First-principles data

According to transition-state theory on r2SCAN+rVV10, the reaction Mo(CO)6 → Mo(CO)5* + CO at a full inhibitor layer of methanesulfonic acid (bound by MeSO3H + OH* → CH3SO3* + H2O; 3.4 per nm²), less one molecule per cell, on a-SiO2 with a surface OH coverage of 4.1 per nm² (1.45 nm² cell, gas at 10 Pa) (remark: not checked against measurements; one patch of a glass that a learned potential made; the slab has a lower form; with estimated vibrations) has a kB T² d ln k/dT for the reaction from the adsorbed state at 250 °C of 1.49 eV, a log₁₀ of the Arrhenius prefactor for the surface reaction starting from the adsorbed state, in s⁻¹, at 250 °C of 13.1, a log10(k/s⁻¹) from the adsorbed state at 250 °C of -1.3, a log kb (base 10, backward reaction, s⁻¹) at 250 °C of 11.6, an Ea for desorption of the gaseous product (Arrhenius, 250 °C) of 0.15 eV and a log10 of the frequency factor for desorption of the gaseous product in s⁻¹ at 250 °C of 13.5.